{"compound": "cubic Ta", "space_group": "Im-3m, no. 229", "system": "silver at an interstitial site", "method": "r²SCAN", "Bader charge on Ag [e]": -1.23, "Ag site moment, m(Ag) [μB]": 0.0, "Ω_rel [Å³]": 25.9, "d_min(Ag-Ta) [Å]": 2.38}
{"compound": "cubic ZrN", "space_group": "Fm-3m, no. 225", "system": "silver substitutional on nitrogen", "method": "r²SCAN", "Bader charge on Ag [e]": -1.37, "Ag site moment, m(Ag) [μB]": 0.0, "Ω_rel [Å³]": 16.8, "d_min(Ag-Zr) [Å]": 2.53, "d_min(Ag-N) [Å]": 3.28}